[DFT-r2SCAN] ScPtIn [No. 189], (112̄1)-oriented surface, outermost layer 2 Pt, subsurface 2 Sc: WF = 3.98 eV